Simulation summary

* pristine amorphous HfO2 surface, ligand transfer O* + Hhfac → O-H* + hfac*, which hands hfac to a top Hf atom (originally bonded to 5 O), 1.19 nm² surface cell: r2SCAN+rVV10 (remark: one patch of a glass that a learned potential made) length of the newly formed O-Hf bond in the product 2.27 angstrom, length of the newly formed H-O bond in the product 0.96 angstrom